{"formula": "rock-salt barium sulfide", "xc": "PBEsol", "calculated smallest direct gap [eV]": 2.128, "lab value": "smallest direct gap 3.94 eV (NaCl structure, 2 K, at X)"}